Simulation summary

Task: estimate the r2SCAN result for AlCe3 in P6_3/mmc.
Answer: mean energy for a set of vacant lattice sites 1.30 eV

Q: What does r2SCAN+rVV10 give for Al8Ni4Li in I4/mmm?
A: The bulk elastic modulus is 127 GPa.

Task: estimate the r2SCAN result for the TaHfN(110) surface in P4/nmm (slab: large).
Answer: E_ads of CO (r2SCAN) -3.15 eV

Q: What does r2SCAN give for AlCuZr4 in I422?
A: The E_form is -0.2 eV/atom.

Task: estimate the HSE06 result for sulvanite-type VCu3Te4 in P-43m.
Answer: calculated minimum direct energy gap 1.34 eV and calculated band gap in the presence of spin-orbit coupling 0.99 eV

Task: estimate the r2SCAN result for the (101) surface of SrNb2O6 in Pnma.
Answer: surface energy per unit area 0.9 J/m²

Q: What does r2SCAN give for the La4Ra3O9(22-1) surface in Cc?
A: The surface energy per unit area is 0.7 J/m².

Experimentally, Pd2Si (P-62m) has a work function of 5.1 eV (approximate mid-value of reported values).
Task: estimate the r2SCAN result for the hexagonal Pd2Si(30-32) surface.
Answer: WF 4.7 eV

Q: What does r2SCAN give for the Cu3Co(0001) surface in R-3m?
A: The E_ads of H2O (r2SCAN) is -0.36 eV, the E_ads of NH3 (r2SCAN) is -0.67 eV and the H2O adsorption energy minus NH3 adsorption energy with the r2SCAN meta-GGA functional is 0.316 eV.

Q: What does r2SCAN give for the Be26ZnSe27(110) surface in F-43m?
A: The surface energy per unit area is 0.6 J/m².

Experiment gives TiCaO3 (Pnma) a formation enthalpy of -1658.5 kJ/mol (298 K).
Q: What does HSE06 give for tetragonal TiCaO3?
A: The E_form is -3.3 eV/atom.

Task: estimate the r2SCAN result for the (112) surface of Ba3AlO5 in I4/mcm.
Answer: WF 3.0 eV

Q: What does r2SCAN give for Sn2In2Ba3 in Immm?
A: The cell volume per atom is 38 Å³/atom.

Task: estimate the r2SCAN+rVV10 result for the Bi2PdBa3(101) surface in Pnma.
Answer: WF 2.3 eV

Task: estimate the r2SCAN result for NbPO4 in C2/c.
Answer: ρ 4.70 g cm⁻³ and cohesion energy 5.80 eV/atom

Task: estimate the r2SCAN result for HgHf3N in Cmcm.
Answer: cell volume per atom 17 Å³/atom

Q: What does r2SCAN+rVV10 give for BiSn2Ca5 in I4/mcm?
A: The cell volume per atom is 31 Å³/atom.

Q: What does optB86b-vdW give for LaBiOSe2 in P4/nmm?
A: The calculated VBM–CBM gap is 0.6 eV.

Task: estimate the revTPSS result for Ga19Rh6 in C2/m.
Answer: ρ 8.18 g cm⁻³ and total DOS at the Fermi energy 0.21 per eV per atom

Task: estimate the r2SCAN+U result for the FeMnY2O6(211) surface in P2_1/c (on: cation) (remark: with the H2O split).
Answer: energy change upon H2O adsorption on a metal or metalloid ion -1.75 eV and adsorption energy difference (H2O minus NH3) at a metal or metalloid cation site -0.51 eV

Task: estimate the r2SCAN result for Co4Fe5Ge in C2/m.
Answer: highest magnetic moment on any atom 3.04 μ_B, spontaneous magnetization 2.08 T, absolute value of the spin polarization at E_F 4 % and E(lowest non-FM order) − E(FM) 142 meV per magnetic atom

Q: What does r2SCAN, against HSE06's band edges give for interstitial Cl in MgBeSn2P4 in I-4?
A: The depth of the donor charge transition level from the CBM is 0.88 eV, the acceptor ionisation energy (E_A − E_V) is 1.85 eV and the distance of the deepest charge transition level from the closer band edge is 0.88 eV.

Task: estimate the HSE06 with spin-orbit coupling result for In2PbK2O6 in Cmcm.
Answer: calculated VBM–CBM gap 3.1 eV

Q: What does r2SCAN+rVV10 give for Ba2CdCl6 in P21/c?
A: The cell volume per atom is 28 Å³/atom.